According to rev-vdW-DF2//r²SCAN+rVV10, a neutral As atom on N's site in H-covered GaN(0001) (H on three top atoms in four, 1.05 nm² cell) (remark: r2SCAN+rVV10 missed its lab check) has a ΔE$_{seg}$(L6→L2), negative for favourable segregation of -1.54 eV.

At the r²SCAN+rVV10 level, a neutral Zn atom on Ga's site in H-covered GaN(000-1) (H on three top atoms in four, 1.05 nm² cell) (remark: this method missed its lab check; may include the trapping of the dopant's carrier; the polar slab has an unscreened field) shows a ΔE$_{seg}$(L6→L2), negative for favourable segregation of -0.55 eV and a ΔE$_{seg}$ (L6 → L4), <0 favourable of -0.11 eV.